DFT results

| crystal | symmetry | functional | remark | maximum zone-center phonon frequency (no LO-TO splitting) [cm-1] |
|---|---|---|---|---|
| scheelite-type LaAsO₄ | - | r²SCAN | without LO-TO splitting | 830 |
| ordered LuScGa₀.₂₅Al₁.₇₅O₆ | I4₁/a | HSE | without LO-TO splitting | 866 |
| Ga₂ZrO₅ | Cmcm | r²SCAN | without LO-TO splitting | 798 |
| LaSc(BO3)2 | R-3 | r²SCAN | without LO-TO splitting | 1242 |